(001)-oriented monoclinic MnSe$_{2}$O$_{5}$ surface [C2/c], 12.7 Å thick film / HSE06 hybrid DFT / electron affinity: 2.55 eV
Hf$_{3}$S$_{3}$Se$_{2}$Te, sheet / DFT (PBEsol) / electron affinity: 4.94 eV
BaN6 [P21/m], (010) surface, 4.3 Å film / HISS / electron affinity: 1.63 eV
(11-20)-oriented rhombohedral LaAuO surface [R-3m], 10.1 Å thick film / r2SCAN+D3(BJ)-ATM / electron affinity: 2.69 eV
Ag2PdSnF8 [P-1], (110) surface, 7.5 Å film / DFT (PBEsol) / electron affinity: 5.68 eV
(010)-oriented orthorhombic Cu$_{2}$SiS$_{2}$Se surface [Imm2], 22.0 Å thick film / vdW-DF-cx / electron affinity: 4.11 eV
TlHfS2Cl [P21/m], (100) surface, 16.0 Å film / MS1 / electron affinity: 3.93 eV
(010)-oriented orthorhombic Al$_{5}$NP$_{3}$As surface [Imm2], 5.7 Å thick film / HSE06 hybrid DFT / electron affinity: 5.00 eV